First-principles data

Within HISS, interstitial hydrogen near the interface of amorphous SiO2 on (010) β-Ga2O3 (5.3 Å into the β-Ga2O3 from interface 2, bonded to 1 O at charge +1, bonded to 1 O at charge -1) (remark: one site in one model; shallow levels aren't counted; the H stays a proton, with its electrons on the stack's own atoms) is found to have a ground-state charge q at the p-type limit (EF = VBM) of β-Ga2O3 of 1 e and a thermodynamically stable charge state with Fermi level at the conduction band edge of β-Ga2O3 of -1 e.